Boltzmann equation in PET-MAD, on a structure that the potential relaxed and DFT didn't predicts that Ba3SrB8S16 (space group P422) (temperature: 300) has a relative contribution of four-phonon processes to the scattering of heat-carrying modes at 300 K, from the Boltzmann transport equation with a machine-learned potential of 6 % and a thermal-conductivity-weighted median phonon mean free path at 300 K from the BTE with a machine-learning interatomic potential of 12.7 nm. Boltzmann equation in PET-MAD, on a structure that the potential relaxed and DFT didn't gives hexagonal Co1 Na1 O2 (space group P6$_3$/mmc, hexagonal) (temperature: 300) a relative contribution of four-phonon processes to the scattering of heat-carrying modes at 300 K, from the Boltzmann transport equation with a machine-learned potential of 9 % and a thermal-conductivity-weighted median phonon mean free path at 300 K from the BTE with a machine-learning interatomic potential of 42.3 nm. Boltzmann equation in PET-MAD, on a structure that the potential relaxed and DFT didn't gives orthorhombic Cu2 Li1 S4 V1 (space group Fmm2, orthorhombic) (temperature: 300) a relative contribution of four-phonon processes to the scattering of heat-carrying modes at 300 K, from the Boltzmann transport equation with a machine-learned potential of 13 % and a thermal-conductivity-weighted median phonon mean free path at 300 K from the BTE with a machine-learning interatomic potential of 53.2 nm. Boltzmann equation in PET-MAD, on a structure that the potential relaxed and DFT didn't predicts that TlInAs6P8 (space group Pnma) (temperature: 300) has a relative contribution of four-phonon processes to the scattering of heat-carrying modes at 300 K, from the Boltzmann transport equation with a machine-learned potential of 9 %, a thermal-conductivity-weighted median phonon mean free path at 300 K from the BTE with a machine-learning interatomic potential of 12.3 nm, a lattice contribution to the a-axis thermal conductivity at 300 K (MLFF + BTE) of 0.55 W/mK, a lattice contribution to the thermal conductivity along b at 300 K (Boltzmann transport, ML interatomic potential) of 2.83 W/mK and a c-axis lattice thermal conductivity at 300 K from the Boltzmann transport equation with a machine-learned potential of 0.58 W/mK. Boltzmann equation in PET-MAD, on a structure that the potential relaxed and DFT didn't gives Cs2RbSbO3 (space group P213) (temperature: 300) a relative contribution of four-phonon processes to the scattering of heat-carrying modes at 300 K, from the Boltzmann transport equation with a machine-learned potential of 14 % and a thermal-conductivity-weighted median phonon mean free path at 300 K from the BTE with a machine-learning interatomic potential of 17.7 nm.